Simulation summary

[DFT-LDA] AgLi3Lu4Te8 (P-3m1): calculated smallest valence-to-conduction band gap at the same k-point = 0.478 eV
[r2SCAN meta-GGA] Ag4CdSc5 (P4/mmm): D_calc = 6.264 g/cm3, average nearest-neighbour interatomic distance = 2.962 Å, cell parameter a = 3.437 Å, c = 17.25 Å, average Cd-site bond length (14 nearest neighbors) = 3.237 Å
[r2SCAN meta-GGA] Pb3SnS4 (Pmma): ΔHf = -0.60 eV/atom
[PBEsol+DMFT] TiMnFe4 (F-43m): largest long-lived d-shell local moment in the paramagnetic state = 3.562 μB, maximum instantaneous local moment of a d shell = 3.721 μB
[PET-MAD-S 1.6 (machine-learned potential)] Cd5MgSSe5 (P3m1): lowest ω_opt(Γ) (< 0 if imaginary) = 23.41 1/cm
[rVV10] C18H22As2O4 (P-1) (remark: doubtful): hole effective mass (harmonic mean over directions) = 3.020 m0
[DFT-LDA] InPt3 (I4/mmm), +2.4% [110] uniaxial strain: N(E) within ~0.2 eV of EF = 0.841 states/eV per atom, Fermi velocity averaged over the Fermi surface = 3.332 10⁵ m/s, elastic strain energy = 3.439 meV per atom, uniaxial normal stress (compression negative) = 2.571 GPa
[HSE06+D3] Br2GeLa2 (R-3m): calculated band gap Eg = 0.79 eV
[r2SCAN meta-GGA] HfNbCoGe2 (C2/m), +2% biaxial strain in the (001) plane, other dimensions held (remark: doubtful): elastic strain energy = 15.28 meV per atom
[r2SCAN meta-GGA] C2CaCoOs (I-4m2): average volume per atom = 13.1 A^3/atom
[r²SCAN+rVV10] NaPb2F5 (I4/mmm): average electron effective mass = 0.64 m0
[HSEsol] Y2ScGaN4 (Pmm2): calculated smallest valence-to-conduction band gap at the same k-point = 1.532 eV
[MACE-MPA-0 (machine-learned potential)] CN4NbZr4 (R3m): bulk modulus B0 = 266 GPa
[PET-OMat-S (machine-learned potential)] As2Ga2Sr (P63/mmc): bulk modulus B0 = 49 GPa
[r²SCAN+rVV10] C12H12Br2Cl2AuN2 (P-1), +1.2% [100] uniaxial strain: N(E) within ~0.4 eV of EF = 0.091 states/eV per atom, elastic strain energy = 0.068 meV per atom, uniaxial normal stress (compression negative) = 0.116 GPa
[PBEsol+DMFT] CuO6V2 (P-1): largest long-lived d-shell local moment in the paramagnetic state = 0.804 μB, maximum instantaneous local moment of a d shell = 0.933 μB
[AM05] Al4LaY (F-43m): N(E) within ~0.2 eV of EF = 0.668 states/eV per atom
[DFT (PBEsol)] KNbS3 (Amm2): lowest ω_opt(Γ) (< 0 if imaginary) = 79.52 1/cm
[DFT (PBEsol)] Co5FePd2 (I4/mmm), at a pressure of 1.5 GPa: average volume per atom = 11.6 A^3/atom
[r2SCAN meta-GGA] Hg2SnGeP4 (I-4) (remark: doubtful: the gap is so narrow that the bands may be inverted): hole effective mass (harmonic mean over directions) = 0.051 m0
[HISS] ZnCdMnNbO6 (P1), spins alternating (100) planes: average volume per atom = 11.1 A^3/atom
[TASK] FSSc (Pmmn): calculated smallest valence-to-conduction band gap at the same k-point = 3.056 eV
[AM05+U] FrCrSe2 (R-3m): average electron effective mass = 0.28 m0
[LAK] Hf2Lu2O7 (C2/m): calculated smallest valence-to-conduction band gap at the same k-point = 4.774 eV
[vdW-DF-cx] CoNbPt2 (P4/mmm): N(E) within ~0.2 eV of EF = 0.415 states/eV per atom, Fermi velocity averaged over the Fermi surface = 2.791 10⁵ m/s
[rev-vdW-DF2] SnO (Pca21), +1.5% uniaxial strain along [100]: calculated smallest valence-to-conduction band gap at the same k-point = 2.073 eV [measured: unstrained SnO (P4/nmm): smallest direct gap = 2.27 eV]
[r²SCAN+rVV10] mitrofanovite Pt3Te4: N(E) within ~0.2 eV of EF = 0.308 states/eV per atom
[HSE06+D3] C7H5NO5 (P-1), biaxial ε∥ = -1.5%, (001) plane: longest center-to-vertex distance in the H coordination polyhedron = 1.081 Å
[B1WC] SnS2 (Fd-3m): calculated smallest valence-to-conduction band gap at the same k-point = 2.308 eV [measured: SnS2 (CdI2 type, P-3m1): smallest direct gap = 2.88 eV (single crystal, forbidden direct transitions, optical absorption)]
[DFT (PBEsol)] Hf2Ru3Si3W (Amm2): calculated band gap Eg = 0.00 eV
[EV93] O8SnSr4W (P4/mmm), +1.5% [100] uniaxial strain: N(E) within ~0.4 eV of EF = 0.202 states/eV per atom
[r²SCAN0] CdIn2SiO6 (R3): calculated band gap Eg = 4.06 eV